DFT results

SCAN predicts that Mg2Pt6C (space group #225) has an energy of formation of -0.52 eV/atom.
DFT (PBEsol) gives ScZrAl (space group #107) a density of states within about 0.2 eV of the Fermi level of 0.797 states/eV per atom, a mean Fermi velocity of 3.201 10⁵ m/s, a shear modulus (Hill average) of 46.32 GPa, a Young's modulus (Hill average) of 118.4 GPa, an elastic constant C11 of 147.8 GPa and an elastic constant C12 of 35.46 GPa.
PET-OMat-S (machine-learned potential) gives TiCu4Al3 (space group #123) (remark: without LO-TO splitting) a top optical phonon of 324 cm-1.
r2SCAN meta-GGA predicts that HgZn5Se2Te4 (space group #156) has a hole mass (harmonic mean over directions) of 0.237 m_e.
HSE06 hybrid DFT gives BiNbO4 (space group I41/a) a computed band gap of 4.12 eV. As measured, BiNbO4 (phase not stated) has a band gap of 3.5 eV.
DFT (PBEsol) gives Hf2Zn (space group I4/mmm) a resistivity times mean free path, ρλ (in the basal plane) of 10.35 10⁻¹⁶ Ω m² and a resistivity times mean free path, ρλ (along c) of 18.43 10⁻¹⁶ Ω m².
DFT-LDA predicts that InGa3BSb5 (space group R3m) has an energy of formation of 0.09 eV/atom.
r2SCAN meta-GGA predicts that Gd2Ni2GeSi (space group #187) has an elastic constant C13 of 85.30 GPa, an elastic constant C33 of 100.0 GPa, an elastic constant C44 of 46.36 GPa, a largest spin moment on one atom of 7.082 μB, a Poisson's ratio (Hill average) of 0.346 and a longitudinal speed of sound in a polycrystal of 4.381 km/s.
HSE06 hybrid DFT gives Sr4Sb2O (space group I4mm) (+1% uniaxial strain along [001]) a computed smallest direct gap of 1.666 eV.
DFT (PBEsol) gives PbFBr (space group P4/nmm) (on the lattice of PbFCl) a computed smallest direct gap of 2.481 eV.
evGW0@r²SCAN gives Sb4S4I3Cl (space group Cm) a computed smallest direct gap of 1.647 eV.
DFT (PBEsol) predicts that B3GaAlSb5 (space group #160) has an energy of formation of 0.35 eV/atom.